First-principles data

crystal	theory	remark	log10 k<sub>f</sub>(200 °C) in s⁻¹	log10 k<sub>f</sub>(300 °C) in s⁻¹	log10 k<sub>f</sub>(400 °C) in s⁻¹	lg(k<sub>rev</sub>/s⁻¹) at 300 °C, site-normalised, unit coverages
CH<sub>3</sub>N(a) → CH<sub>3</sub>(a) + N(a) on the Al-terminated (001) face of θ-CuAl<sub>2</sub>	harmonic transition-state theory on r2SCAN+rVV10//rev-vdW-DF2	the same calculation in rev-vdW-DF2 missed its lab check on barriers	-5.4	-2.1	0.3	-4.2